First-principles data

r²SCAN run on AlCoNiTa in P4mm finished: average DOS within approximately ±0.2 eV of the Fermi level = 0.593 states/eV per atom, Fermi velocity averaged over the Fermi surface = 3.927 10⁵ m/s, polycrystalline shear modulus in the Voigt-Reuss-Hill approximation = 100.5 GPa, E_Hill = 259.9 GPa, elastic stiffness c11 = 313.8 GPa, elastic stiffness c12 = 155.8 GPa